formula  symmetry  system  theory  remark  result
TiSi2-type RuAl2  -  electron carriers  HSE06 + spin-orbit coupling  -  highest power factor over relaxation time (with a coefficient of at least 100 microvolt per K, 300 K) 14 ×10¹⁰ W/(m K² s)
AgCuCdSiTe4  I-4  electron carriers  r²SCAN + spin-orbit coupling  The undoped crystal's own electrons and holes change the coefficient by 10 μV/K or more up to 10¹⁸ per cm³ at 900 K, and the second set's often at heavier doping and lower temperature too. Those values hang on the gap, and on giving electrons and holes the same relaxation time. r2SCAN usually makes a gap too narrow. HSE06 gives these bands a gap of 0.96 eV  highest power factor over relaxation time (300 K) 4.5 ×10¹⁰ W/(m K² s); highest power factor over relaxation time (600 K) 14 ×10¹⁰ W/(m K² s); highest power factor over relaxation time (900 K) 24 ×10¹⁰ W/(m K² s)
Sc2Ti2O7  C2/m  electron carriers  r²SCAN + spin-orbit coupling  -  highest power factor over relaxation time (300 K) 14 ×10¹⁰ W/(m K² s); highest power factor over relaxation time (600 K) 19 ×10¹⁰ W/(m K² s); highest power factor over relaxation time (900 K) 18 ×10¹⁰ W/(m K² s)
Th2N2S  P-3m1  p-type conduction  r²SCAN + spin-orbit coupling  -  highest power factor over relaxation time (300 K) 17 ×10¹⁰ W/(m K² s); highest power factor over relaxation time (600 K) 34 ×10¹⁰ W/(m K² s); highest power factor over relaxation time (900 K) 48 ×10¹⁰ W/(m K² s)
Mg3SeS2  Cc  p-type conduction  r²SCAN + spin-orbit coupling  -  highest power factor over relaxation time (300 K) 13 ×10¹⁰ W/(m K² s); highest power factor over relaxation time (600 K) 24 ×10¹⁰ W/(m K² s); highest power factor over relaxation time (900 K) 30 ×10¹⁰ W/(m K² s)
CuPtRhS4  Imma  electron carriers  r²SCAN + spin-orbit coupling  The undoped crystal's own electrons and holes change the coefficient by 10 μV/K or more up to 10¹⁸ per cm³ at 600 K and up to 10¹⁹ at 900 K, and the second set's often at heavier doping and lower temperature too. Those values hang on the gap, and on giving electrons and holes the same relaxation time. r2SCAN usually makes a gap too narrow. HSE06 gives these bands a gap of 1.32 eV  highest power factor over relaxation time (300 K) 14 ×10¹⁰ W/(m K² s); highest power factor over relaxation time (600 K) 43 ×10¹⁰ W/(m K² s); highest power factor over relaxation time (900 K) 72 ×10¹⁰ W/(m K² s)
Sr2CaTe3  P-3m1  electron carriers  r²SCAN + spin-orbit coupling  -  highest power factor over relaxation time (300 K) 10 ×10¹⁰ W/(m K² s); highest power factor over relaxation time (600 K) 29 ×10¹⁰ W/(m K² s); highest power factor over relaxation time (900 K) 51 ×10¹⁰ W/(m K² s)
In6WO12  R-3  p-type conduction  r²SCAN + spin-orbit coupling  The holes are so heavy that they may hop rather than move in bands, which the calculation assumes  highest power factor over relaxation time (300 K) 9.7 ×10¹⁰ W/(m K² s); highest power factor over relaxation time (600 K) 13 ×10¹⁰ W/(m K² s); highest power factor over relaxation time (900 K) 15 ×10¹⁰ W/(m K² s)